r²SCAN+rVV10 predicts that Hf-alloyed anatase TiO₂ with 1 Hf on the Ti sublattice per 8 formula units ((101) film at -2% biaxial strain, space group Cm) (remark: not checked against measurements) has a mean bond length of Ti of 1.937 Å, a shortest bond of Ti of 1.868 Å, an effective coordination number of Ti of 5.9, a largest displacement of Ti from its ideal site of 0.12 Å, a mean bond length of Hf of 2.039 Å and a shortest bond of Hf of 2.003 Å. B2GP-PLYP-D3(BJ)//ωB97X-D3(BJ) predicts that the gas-phase dissociation BMe3(NH3) → BMe2(NH3) + CH3 (remark: not checked against measurements) has a bond dissociation energy at 0 K of 4.05 eV. r²SCAN+SOC predicts that La3Ir2 in R-3 (r2SCAN structure) (remark: the structure isn't fully relaxed) has a product ρλ of resistivity and mean free path (constant mean free path, along a) of 35.0 ×10⁻¹⁶ Ω m², a product ρλ of resistivity and mean free path (constant mean free path, along c) of 41.5 ×10⁻¹⁶ Ω m² and a product ρλ of resistivity and mean free path (constant mean free path, from the conductivity's mean over directions) of 36.9 ×10⁻¹⁶ Ω m². HSE06 hybrid DFT gives the H interstitial in c-diindium trioxide a distance from the H atom to its nearest neighbour, O (charge +1) of 0.99 Å. scalar-relativistic CCSD(T) gives an isolated Be⁰–Re⁰ atom pair (lowest electronic state found, relative to the separate atoms) (remark: not checked against measurements) an interaction energy (0.45 Å apart) of 656.2 eV, an interaction energy (0.5 Å apart) of 478.8 eV and an interaction energy (0.6 Å apart) of 270.0 eV. rev-vdW-DF2 gives the elementary step cyclo[C(CH₃)(SiH₂)CHCHCHCH]* → C5H4Me* + SiH₂* on the silicon-terminated PtSi(011) surface (cell with b < a < c) (remark: this method missed its lab check) an activation barrier from the adsorbed reactant of 1.06 eV. a mean-field microkinetic model on r²SCAN+rVV10//rev-vdW-DF2 (worse than guessing on published processes) gives ruthenium thermal ALD on Ru(10-15), metal precursor Ru(C5H5)2, co-reactant H₂O (doses: 10 Pa for 2 s then 100 Pa for 10 s, with 5 s purges) (remark: this model missed its lab check; every site acts as a step edge in the model; the precursor already loosens a ligand as it lands; the model has no sink for the precursor's carbon, so any that stays limits growth; no growth of Ru, with solid RuO2 favoured; that may be false, as this functional puts deposition too far uphill; not yet steady) a net Ru growth per cycle (200 °C) of 0.00 atoms/nm². r2SCAN meta-GGA predicts that Cl on O's site in WO3 in P21/c (on the 4e site with 2 W neighbours at a mean 1.97 Å) has a Bader charge of the Cl atom (defect charge +1) of -0.54 e. DFT (PBEsol) predicts that wurtzite AlN with Sc on 25% of the cation sites, with the dopants filling adjacent basal planes in turn (stress-free, Al36Sc12N48 cell) has a longitudinal sound speed along c at open circuit of 9.60 km/s. r²SCAN+rVV10 predicts that a free-standing (112) film of 8 cation layers cut from tetragonal (P42/nmc) ZrO2 (indexed on a 3.6 × 3.6 × 5.2 Å cell, at -1.5% biaxial strain, bare) (remark: not checked against measurements; the k-mesh can miss a band edge) has an electron affinity (from the bulk band edge, mean of both faces) of 2.51 eV. scalar-relativistic r²SCAN predicts that an isolated pair of neutral Cu and Pd atoms (lowest electronic state found, positive if the Pd end is positive) has a dipole moment (0.3 Å apart) of -0.17 D, a dipole moment (0.35 Å apart) of -0.09 D, a dipole moment (0.4 Å apart) of 0.72 D, a dipole moment (0.45 Å apart) of 1.83 D, a dipole moment (0.5 Å apart) of 2.16 D and a dipole moment (0.6 Å apart) of 1.60 D. harmonic transition-state theory on r²SCAN+rVV10//rev-vdW-DF2 predicts that the reaction Al(CH2CHCH2)I* → Al(CH2CHCH2)* + I* on Al/Co-terminated CoAl(110) (remark: the same calculation in rev-vdW-DF2 missed its lab check on barriers; the slab's lower magnetic state isn't used) has a log10 of the forward rate constant in s⁻¹ (200 °C) of 11.3, a log10 of the forward rate constant in s⁻¹ (300 °C) of 11.4, a log10 of the forward rate constant in s⁻¹ (400 °C) of 11.5 and a log10 of the backward rate constant in s⁻¹ (300 °C, per site at unit coverages) of 6.4. r2SCAN meta-GGA gives Cu on the Si site at the (101) twin boundary in MnP-type NiSi (substituting on the most compressed Si site, one solute atom per 1.01 nm²) (remark: not checked against measurements) a segregation energy from a substitutional site in bulk NiSi (negative if bound) of 0.52 eV. rev-vdW-DF2 predicts that the GaSe/Ga₂Se₃ heterobilayer with polar α-In₂Se₃-type Ga₂Se₃ (1×1 on 1×1 cells, the polar layer strained to fit, as the polar layer's dipole switches from away from GaSe to toward it) (remark: not checked against measurements) has a change in energy of 1.07 meV/Å², a change in the electrostatic potential step (vacuum above minus below) of 2.106 V and a change in the mean electrostatic potential at GaSe's atoms relative to the polar layer's of 1.002 V. HSE06 on r²SCAN geometries predicts that an In atom (bonded to 5 O and 1 H; to 5 O without the defect; 2.17 Å from the defect) at an O vacancy holding one H (charge +1; as H on metal; the missing O was bonded to 3 In and 1 Zn; nearest metals In at 1.9 Å, In at 2.5 Å, In at 2.5 Å, Zn at 2.6 Å and In at 3.3 Å) in amorphous In-Ga-Zn-O (In:Ga:Zn = 5:1:3) (remark: such values missed their lab check, which had only other elements; a learned potential made the glass; includes a lasting rearrangement of the glass; the sign means little, as η is near 1) has a quadrupole coupling C_Q of ¹¹⁵In of 266 MHz. HSE06 (relaxed in HSE06) gives O₂ as a molecular interstitial in an amorphous InGaZnO₄ model obtained by cooling at 270 K ps⁻¹ (at a site beside a void where it rests at charge 0 as a triplet O2 molecule, with O bonded to no metal, and O bonded to no metal) (remark: a learned potential made the glass; not checked against measurements, and a related check on crystals missed; one site in one model; includes a lasting rearrangement of the glass) an effective correlation energy U of -0.19 eV. rev-vdW-DF2 gives the reaction CH3CN* → CH3C* + N* on Al/Ni-terminated NiAl(110) (remark: this method missed its lab check) an activation barrier from the adsorbed reactant of 1.52 eV and an energy of the transition state relative to the gas-phase reactant of 0.40 eV. ωB97M-V//ωB97X-D3(BJ) predicts that gaseous Co(C2H4)⁻ (anion of: (ethylene)cobalt) (remark: a ground state's spin is unsure; spin-contaminated) has a ground-state spin multiplicity of 3. optB88-vdW//r²SCAN+rVV10 gives the reaction Ru(EtCp)2 → Ru(EtCp)* + EtCp* (Ru(EtCp)2 = bis(ethylcyclopentadienyl)ruthenium) on wurtzite CoO(0001) with 5.7 bridging OH per nm² (a model of native cobalt oxide) (1.40 nm² cell) (remark: not checked against measurements; this method nearly closes the oxide's gap) a reaction energy (from the separated reactants to the adsorbed products, with the surface annealed) of 0.42 eV. DFT-LDA gives MgO:Be (rock salt, 4 Be_Mg in 16 f.u.) (one quasi-random cell, (001) film clamped to the lattice of NbN, space group P1) (remark: not checked against measurements; the rock-salt cell is far from its ideal form) a strain energy relative to the stress-free cell of 57.6 meV per formula unit, a mean in-plane stress (positive if tensile) of 3.6 GPa and an imposed biaxial strain (positive if tensile) of 5.70 %. r2SCAN meta-GGA gives a Ga atom (neighbours O at 1.82, 1.82, 1.85 and 1.90 Å; nearest metal Zn at 2.70 Å; 3.07 Å from the defect) at interstitial H (charge +1; as a hydroxyl; nearest metals Zn at 2.4 Å, Zn at 2.5 Å, Zn at 2.7 Å, Ga at 3.1 Å and Ga at 3.1 Å) in amorphous In-Ga-Zn-O (In:Ga:Zn = 1:2:1) (remark: such values missed their lab check; a learned potential made the glass) a quadrupole coupling C_Q of ⁷¹Ga of -18.9 MHz and a field-gradient asymmetry η of 0.24. HSE06 hybrid DFT gives Sc substituting for Sn in α-tin(II) oxide in P4/nmm (remark: a further charge may be stable; this method missed its lab check) a highest stable charge of 1 e and a lowest stable charge of 0.00 e. a collision-limit estimate on ωB97M-V//PBE0-D3(BJ) predicts that the gas-phase reaction SeMe(OtBu) → SeMe + OtBu (remark: not checked against measurements) has a log10 of an upper bound on the high-pressure rate constant in s⁻¹ (200 °C) of -5.7, a log10 of an upper bound on the high-pressure rate constant in s⁻¹ (300 °C) of -1.5 and a log10 of an upper bound on the high-pressure rate constant in s⁻¹ (400 °C) of 1.5. r²SCAN+rVV10 on r²SCAN geometries gives Si-rich a-SiN:H (13% H) containing one added Na atom (charge 0, mean over cells' lowest sites) (remark: not checked against measurements; the glass is a bond-switching model; charge or spin leaves the guest in some cells) a solution energy (against bulk Na) of -0.37 eV and a solution energy (against a free Na atom) of -1.50 eV. RPBE on rescaled r²SCAN geometries gives a free-standing 0.68 nm thick (110) film of WSi2 in I4/mmm (3 atomic layers, with 5.6 Cl atoms/nm² adsorbed in an ordered layer on the top face, 300 K, current along [1-10]) (remark: not checked against measurements) a ballistic conductance per width of 4.89 G₀/nm, a ballistic conductance per cross-sectional area of 0.551 ×10¹⁵ S/m², a ratio to the bulk's ballistic conductance per area of 4.15, a ratio to the bulk's conductivity (at the same constant relaxation time) of 2.02, a share of the ballistic conductance in the majority spin channel of 49 % and a ratio to the clean film's ballistic conductance (along the same crystal direction) of 0.669. r2SCAN meta-GGA gives V_O near the a-HfO₂/a-SiO₂ interface (2.7 Å into the amorphous HfO2 from interface 1, at a site bonded to 3 Hf) (remark: one site in one model; includes a wider rearrangement of the stack; not converged with the cell's size; a lower structure may be missing; the same calculation in HSE06 missed its lab check) a transition level above valence band of amorphous HfO2 (+2/+1) of 3.29 eV. ωB97M-V//r²SCAN+rVV10 gives the reaction In(OCH3)* + F* + CH3OH(g) → In(OCH3)2* + HF(g) at a top In atom (originally bonded to 6 F) on InF3(01-12) (1.17 nm² cell) (remark: not checked against measurements) a reaction energy of the ligand's uptake of 0.19 eV. rev-vdW-DF2 predicts that free-standing 2H-WSe₂ monolayer with Mg at the W site (remark: such values missed their lab check) has a transition level above valence band (-1/-2) of 1.74 eV, a transition level below conduction band (-1/-2) of -0.14 eV and a transition level relative to the vacuum level (-1/-2) of -3.58 eV. HSE06-D3(BJ)//r²SCAN+rVV10 predicts that the etch step (*Si)GeHF2 + HCl(g) → *SiH + GeHClF2(g) (HCl breaking the last Ge-Si back bond) on Si(111), with one H on each top Si atom (1.15 nm² cell) (remark: not checked against measurements) has an adsorption energy before reaction (negative if bound) of -0.29 eV, a reaction energy (from the separated reactants to the separated products) of -0.01 eV, a reaction energy (from the separated reactants to the adsorbed products, before desorption) of -0.26 eV and a desorption energy of the gaseous product of 0.25 eV. PBE0-D3(BJ)//ωB97X-D3(BJ) predicts that gaseous CuCp(N2) (name: (cyclopentadienyl)(dinitrogen)copper) (remark: not checked against measurements; a structure keeps a stray imaginary mode) has an adiabatic ionization energy of 7.58 eV. ωB97M-V//ωB97X-D3(BJ) predicts that the gas-phase ion-pair formation e⁻ + Mg(NEtMe)(OH) → Mg(NEtMe)⁺ (rearranged) + OH⁻ + e⁻ (remark: not checked against measurements) has a thermochemical threshold energy at 0 K of 9.57 eV. r²SCAN+rVV10//rev-vdW-DF2 gives CH₃C(CH)NCH_ads → CH₂C(CH)NCH_ads + H_ads on silicon-terminated CoSi₂(111) (remark: not checked against measurements) a reaction energy (each species adsorbed separately) of 0.24 eV.